Relaxed structures from a DFT study of the ligand transfer F* + Al(CH3)3 → CH3* + AlF(CH3)2, which hands CH3 to a top Zr atom (originally bonded to 6 F) on β-ZrF4(100)

They can include metastable forms and reference structures, such as a clean host or a free molecule. Learned potentials proposed many of the starting structures, and made any amorphous part.

A slab (AlC3F128H9Zr32), relaxed in r2SCAN+rVV10 with the first 54 atoms held:
173
Lattice="12.5928 0 0 3.1541 12.1914 0 0 0 30" pbc="T T F"
F 8.293 0.229 6.013
F 3.203 1.425 6
F 3.574 6.325 6.014
F 11.076 7.521 6
F 10.513 4.226 6.604
F 6.764 6.041 6.618
F 5.794 10.322 6.604
F 14.638 12.137 6.617
F 1.495 4.386 6.896
F 9.369 10.482 6.896
F 5.878 0.895 7.079
F 13.751 6.991 7.079
F 4.005 3.724 7.285
F 11.879 9.819 7.285
Zr 4.113 1.719 7.613
Zr 2.83 5.574 7.57
Zr 11.987 7.815 7.613
Zr 10.704 11.67 7.57
F 10.845 2.102 8.087
F 6.126 8.197 8.088
F 8.74 5.354 8.188
F 4.021 11.45 8.188
F 11.486 5.972 8.32
F 6.767 12.068 8.32
F 4.787 5.819 8.4
F 12.66 11.915 8.4
Zr 11.532 0.152 8.48
Zr 10.416 4.125 8.471
Zr 6.812 6.248 8.48
Zr 5.697 10.221 8.471
F 7.436 0.999 9.049
F 2.662 2.151 9
F 2.717 7.094 9.049
F 10.536 8.247 9.001
F 0.376 1.393 9.327
F 5.309 2.244 9.284
F 8.855 3.015 9.265
F 12.305 3.808 9.312
F 6.688 4.335 9.289
F 8.249 7.488 9.327
F 13.182 8.34 9.285
F 4.135 9.111 9.265
F 7.586 9.904 9.312
F 14.561 10.431 9.289
F 2.225 4.56 9.396
F 10.1 10.656 9.396
F 10.72 0.757 10.428
Zr 7.088 2.545 10.386
Zr 1.327 2.974 10.4
F 10.132 5.055 10.414
F 6.001 6.853 10.428
Zr 2.369 8.641 10.386
Zr 9.201 9.069 10.4
F 5.413 11.15 10.414
F 6.193 0.965 11.449
F 1.838 1.2 11.444
F 14.089 7.053 11.443
F 9.705 7.28 11.445
F 8.636 1.642 11.507
F 3.113 3.352 11.466
F 8.027 4.047 11.478
F 3.924 7.735 11.479
F 10.954 9.43 11.507
F 3.312 10.144 11.46
F 8.664 10.747 11.526
F 12.278 2.462 11.559
F 5.621 3.47 11.554
F 13.406 4.639 11.555
F 7.568 8.551 11.564
F 13.494 9.586 11.553
F 12.208 0.092 12.345
Zr 9.385 5.389 12.345
Zr 4.662 11.488 12.34
Zr 10.611 1.463 12.368
F 10.288 3.485 12.388
F 7.5 6.188 12.372
Zr 5.886 7.564 12.367
F 5.581 9.587 12.376
F 5.108 5.682 12.762
F 11.389 5.684 12.767
F 6.672 11.785 12.778
F 12.956 11.795 12.771
F 2.709 5.219 13.119
F 12.473 7.884 13.122
F 10.555 11.254 13.127
F 4.611 1.791 13.228
Zr 4.292 3.82 13.157
Zr 13.402 6.001 13.167
Zr 12.177 9.912 13.179
Zr 8.679 12.07 13.157
F 1.5 0.652 13.947
F 6.938 1.251 13.938
F 2.595 2.884 13.936
F 9.332 1.812 14.03
F 6.249 3.654 14.04
F 9.393 6.754 13.959
F 2.152 7.37 14.007
F 4.557 7.894 13.953
F 8.38 10.095 13.996
F 3.906 10.429 14.004
F 11.827 1.859 14.06
F 13.069 4.116 14.063
F 8.666 4.323 14.077
F 7.077 7.958 14.075
F 10.575 8.915 14.099
F 14.083 9.75 14.074
F 4.947 0.105 15.11
Zr 0.99 2.327 15.123
Zr 7.789 2.706 15.099
F 4.166 4.555 15.108
F 12.691 6.344 15.125
Zr 8.851 8.395 15.135
Zr 3.11 8.846 15.137
F 12.019 10.717 15.106
F 2.764 1.527 16.055
F 4.882 9.23 16.111
F 8.225 0.932 16.236
F 6.035 2.179 16.166
F 8.044 6.748 16.153
F 3.501 7.02 16.159
F 0.418 0.785 16.316
F 9.494 3.114 16.324
F 1.889 3.873 16.284
F 10.461 7.504 16.29
F 13.962 8.371 16.283
F 9.736 9.979 16.256
F 12.111 3.114 16.353
F 2.712 10.438 16.422
F 7.317 4.212 16.483
F 7.442 9.138 16.468
Zr 3.353 5.135 17.047
Zr 4.49 1.096 17.053
Zr 12.4 7.262 17.061
Zr 11.199 11.214 17.058
F 6.67 11.471 17.141
F 5.398 5.748 17.167
F 13.247 11.54 17.242
F 11.582 5.364 17.349
F 4.13 3.216 17.398
F 14.109 6.071 17.397
F 11.909 9.27 17.366
F 9.35 12.144 17.445
Zr 10.713 3.579 17.906
Zr 7.298 5.747 17.861
F 10.973 1.503 17.985
F 9.252 5.215 18.025
Zr 5.991 9.571 17.954
Zr 15.167 11.866 17.958
F 4.43 10.939 18.214
F 7.11 7.64 18.468
F 4.644 8.364 18.586
F 4.288 1.109 18.918
F 3.495 5.299 18.909
F 12.321 7.275 18.945
F 11.275 11.311 18.937
F 0.579 1.016 19.109
F 12.355 3.51 19.155
F 9.629 3.157 19.398
F 6.882 4.831 19.447
H 14.364 9.764 19.485
F 6.885 10.126 19.52
C 14.553 10.811 19.767
H 2.943 3.003 19.925
H 13.613 11.211 20.163
Al 13.087 2.317 20.359
H 15.303 10.806 20.562
C 2.272 2.933 20.782
H 10.761 1.495 21.112
H 2.252 3.921 21.251
H 2.752 2.253 21.493
C 11.68 1.832 21.598
H 11.403 2.676 22.237
H 12.005 1.031 22.268

A slab (AlC3F128H9Zr32), relaxed in r2SCAN+rVV10 with the first 54 atoms held:
173
Lattice="12.5928 0 0 3.1541 12.1914 0 0 0 30" pbc="T T F"
F 8.293 0.229 6.013
F 3.203 1.425 6
F 3.574 6.325 6.014
F 11.076 7.521 6
F 10.513 4.226 6.604
F 6.764 6.041 6.618
F 5.794 10.322 6.604
F 14.638 12.137 6.618
F 1.495 4.386 6.896
F 9.369 10.482 6.896
F 5.878 0.895 7.079
F 13.751 6.991 7.079
F 4.005 3.724 7.285
F 11.879 9.819 7.285
Zr 4.113 1.719 7.613
Zr 2.83 5.574 7.57
Zr 11.987 7.815 7.613
Zr 10.704 11.67 7.57
F 10.845 2.102 8.087
F 6.126 8.197 8.088
F 8.74 5.354 8.188
F 4.021 11.45 8.188
F 11.486 5.972 8.32
F 6.767 12.068 8.32
F 4.787 5.819 8.4
F 12.66 11.915 8.4
Zr 11.532 0.152 8.48
Zr 10.416 4.125 8.471
Zr 6.812 6.248 8.48
Zr 5.697 10.221 8.471
F 7.436 0.999 9.049
F 2.662 2.151 9
F 2.717 7.094 9.049
F 10.536 8.247 9.001
F 0.376 1.393 9.327
F 5.309 2.244 9.284
F 8.855 3.015 9.265
F 12.305 3.808 9.312
F 6.688 4.335 9.289
F 8.249 7.488 9.327
F 13.182 8.34 9.285
F 4.135 9.111 9.265
F 7.586 9.904 9.312
F 14.561 10.431 9.289
F 2.225 4.56 9.396
F 10.1 10.656 9.396
F 10.72 0.757 10.428
Zr 7.088 2.545 10.386
Zr 1.327 2.974 10.4
F 10.132 5.055 10.414
F 6.001 6.853 10.428
Zr 2.369 8.641 10.386
Zr 9.201 9.069 10.4
F 5.413 11.15 10.414
F 6.196 0.954 11.437
F 9.716 7.289 11.444
F 1.824 1.191 11.46
F 8.64 1.643 11.492
F 3.101 3.319 11.474
F 8.027 4.056 11.455
F 14.102 7.047 11.456
F 3.922 7.741 11.477
F 10.949 9.449 11.52
F 13.481 9.582 11.529
F 3.305 10.159 11.459
F 8.675 10.75 11.533
F 12.28 2.457 11.567
F 5.623 3.459 11.567
F 13.382 4.634 11.554
F 7.571 8.556 11.566
Zr 9.382 5.393 12.335
F 12.203 0.099 12.389
Zr 10.609 1.465 12.371
F 10.29 3.487 12.384
F 7.502 6.2 12.355
Zr 5.886 7.558 12.363
F 5.574 9.579 12.369
Zr 4.662 11.488 12.353
F 5.104 5.674 12.738
F 11.386 5.678 12.776
F 6.664 11.776 12.804
F 12.954 11.782 12.754
F 2.7 5.191 13.051
F 12.494 7.874 13.11
F 4.585 1.785 13.2
Zr 4.281 3.815 13.165
Zr 13.399 5.985 13.163
Zr 12.191 9.903 13.177
F 10.561 11.255 13.196
Zr 8.689 12.082 13.154
F 6.925 1.301 13.899
F 4.544 7.863 13.944
F 1.471 0.653 14.004
F 9.321 1.798 13.985
F 2.602 2.873 14.024
F 8.6 4.341 14.003
F 9.386 6.753 13.961
F 14.136 9.695 14.002
F 8.374 10.094 13.989
F 3.93 10.424 14.005
F 11.824 1.894 14.103
F 6.191 3.674 14.088
F 13.099 4.137 14.13
F 2.142 7.258 14.101
F 7.069 7.952 14.081
F 10.594 8.898 14.101
F 4.955 0.134 15.102
Zr 7.81 2.735 15.102
F 4.115 4.653 15.085
F 12.559 6.378 15.125
Zr 8.847 8.402 15.125
Zr 3.131 8.832 15.139
F 12.103 10.67 15.121
Zr 0.961 2.306 15.197
F 2.697 1.469 16.146
F 9.568 3.224 16.106
F 4.944 9.246 16.067
F 8.232 0.944 16.165
F 6.067 2.186 16.174
F 8.055 6.755 16.184
F 13.886 8.372 16.193
F 9.757 10.027 16.2
F 1.899 3.828 16.332
F 3.52 7.087 16.26
F 10.438 7.53 16.313
F 2.728 10.346 16.416
F 0.313 0.755 16.451
F 12.12 3.167 16.463
F 7.342 4.229 16.503
F 7.486 9.146 16.48
Zr 4.513 1.118 17.046
Zr 3.348 5.137 17.038
Zr 12.39 7.264 16.995
Zr 11.213 11.249 17.026
F 6.752 11.466 17.129
F 5.378 5.718 17.217
F 13.234 11.734 17.216
F 4.16 3.227 17.33
F 14.079 6.057 17.27
F 11.865 9.262 17.381
F 9.377 12.17 17.447
F 11.569 5.492 17.515
Zr 7.3 5.741 17.893
Zr 6.006 9.612 17.928
Zr 10.633 3.526 17.973
Zr 15.141 11.787 18.035
F 9.237 5.234 18.177
F 4.499 11.085 18.161
F 11.314 1.556 18.252
F 7.024 7.648 18.444
F 9.014 2.715 18.597
F 4.579 8.509 18.566
F 14.31 9.978 18.834
F 4.274 1.152 18.906
F 3.374 5.202 18.912
F 12.929 7.624 18.938
F 11.311 11.336 18.9
F 6.82 4.929 19.516
F 6.922 10.133 19.493
F 11.481 3.888 19.622
Al 13.723 8.836 20.118
H 3.219 7.319 20.23
C 15.478 12.1 20.181
H 0.39 0.777 20.306
H 11.285 9.517 20.639
H 11.368 0.147 20.661
H 3.339 11.243 20.684
C 2.623 7.911 20.923
C 12.256 9.589 21.134
H 3.305 8.612 21.413
H 12.399 10.645 21.373
H 2.258 7.235 21.703
H 12.175 9.057 22.088

A slab (CF127H3Zr32), relaxed in r2SCAN+rVV10 with the first 54 atoms held:
163
Lattice="12.5928 0 0 3.1541 12.1914 0 0 0 30" pbc="T T F"
F 8.293 0.229 6.014
F 3.203 1.425 6
F 3.574 6.325 6.014
F 11.076 7.521 6
F 10.513 4.226 6.604
F 6.764 6.041 6.618
F 5.794 10.322 6.604
F 14.638 12.137 6.618
F 1.495 4.386 6.896
F 9.369 10.482 6.896
F 5.878 0.895 7.079
F 13.751 6.991 7.079
F 4.005 3.724 7.285
F 11.879 9.819 7.285
Zr 4.113 1.719 7.613
Zr 2.83 5.574 7.57
Zr 11.987 7.815 7.613
Zr 10.704 11.67 7.57
F 10.845 2.102 8.087
F 6.126 8.197 8.088
F 8.74 5.354 8.188
F 4.021 11.45 8.188
F 11.486 5.972 8.32
F 6.767 12.068 8.32
F 4.787 5.819 8.4
F 12.66 11.915 8.4
Zr 11.532 0.152 8.48
Zr 10.416 4.125 8.471
Zr 6.812 6.248 8.48
Zr 5.697 10.221 8.471
F 7.436 0.999 9.049
F 2.662 2.151 9
F 2.717 7.094 9.049
F 10.536 8.247 9.001
F 0.376 1.393 9.327
F 5.309 2.244 9.284
F 8.855 3.015 9.265
F 12.305 3.808 9.312
F 6.688 4.335 9.289
F 8.249 7.488 9.327
F 13.182 8.34 9.285
F 4.135 9.111 9.265
F 7.586 9.904 9.312
F 14.561 10.431 9.289
F 2.225 4.56 9.396
F 10.1 10.656 9.396
F 10.72 0.757 10.428
Zr 7.088 2.545 10.386
Zr 1.327 2.974 10.4
F 10.132 5.055 10.414
F 6.001 6.853 10.428
Zr 2.369 8.641 10.386
Zr 9.201 9.069 10.4
F 5.413 11.15 10.414
F 6.185 0.964 11.445
F 14.086 7.044 11.427
F 9.705 7.29 11.444
F 1.836 1.195 11.456
F 8.636 1.639 11.493
F 3.116 3.347 11.46
F 8.03 4.053 11.459
F 13.395 4.632 11.548
F 3.923 7.739 11.489
F 10.954 9.443 11.511
F 3.315 10.148 11.459
F 8.67 10.747 11.531
F 12.284 2.457 11.572
F 5.628 3.465 11.568
F 7.56 8.559 11.562
F 13.501 9.579 11.558
Zr 9.381 5.391 12.34
Zr 4.662 11.484 12.347
F 12.209 0.091 12.357
Zr 10.608 1.462 12.368
F 10.291 3.483 12.388
F 7.497 6.196 12.355
Zr 5.887 7.561 12.366
F 5.575 9.586 12.396
F 5.1 5.684 12.758
F 11.385 5.685 12.755
F 6.669 11.785 12.796
F 12.96 11.782 12.752
F 2.698 5.206 13.106
Zr 13.396 5.996 13.148
F 12.471 7.885 13.105
F 10.559 11.264 13.148
F 4.595 1.79 13.236
Zr 4.292 3.819 13.163
Zr 12.176 9.913 13.185
Zr 8.687 12.08 13.158
F 6.931 1.284 13.92
F 2.568 2.879 13.913
F 1.483 0.633 13.977
F 9.318 1.789 13.99
F 8.617 4.34 14.017
F 9.387 6.763 13.958
F 2.17 7.364 13.967
F 4.57 7.882 13.975
F 8.373 10.093 13.991
F 3.884 10.416 14.016
F 11.822 1.836 14.096
F 6.219 3.673 14.076
F 13.051 4.1 14.071
F 7.073 7.94 14.081
F 10.581 8.93 14.111
F 14.075 9.738 14.086
F 4.995 0.107 15.121
Zr 0.991 2.329 15.121
Zr 7.812 2.724 15.109
F 4.124 4.56 15.108
F 12.701 6.346 15.077
Zr 8.839 8.401 15.134
Zr 3.097 8.81 15.127
F 12.041 10.746 15.121
F 2.802 1.533 16.011
F 9.568 3.191 16.112
F 4.848 9.258 16.134
F 8.22 0.939 16.215
F 6.054 2.196 16.183
F 8.069 6.752 16.204
F 3.501 7.013 16.187
F 13.95 8.302 16.244
F 1.884 3.851 16.288
F 10.435 7.569 16.28
F 9.719 10.017 16.253
F 0.495 0.775 16.41
F 12.124 3.056 16.418
F 7.359 4.216 16.521
F 7.426 9.137 16.46
F 15.23 10.364 16.47
Zr 4.508 1.112 17.045
Zr 12.355 7.217 17.034
Zr 3.341 5.122 17.065
F 11.441 5.368 17.109
Zr 11.185 11.225 17.054
F 6.701 11.469 17.094
F 5.387 5.705 17.19
F 11.959 9.291 17.315
F 13.237 11.737 17.292
F 4.133 3.216 17.393
F 14.066 6.031 17.393
F 9.363 12.17 17.493
Zr 10.697 3.544 17.926
Zr 7.301 5.735 17.901
Zr 5.991 9.624 17.946
Zr 15.169 11.849 17.892
F 9.226 5.183 18.217
F 4.489 11.152 18.207
F 11.55 1.575 18.365
F 6.971 7.649 18.437
F 9.172 2.622 18.63
F 4.54 8.586 18.647
F 4.19 1.109 18.896
F 3.445 5.252 18.931
F 12.203 7.22 18.906
F 11.291 11.231 18.932
F 11.643 4.055 19.475
F 6.787 4.918 19.51
F 6.931 10.163 19.487
H 14.949 10.069 19.921
C 14.846 11.164 19.927
H 13.826 11.418 20.236
H 15.551 11.554 20.665
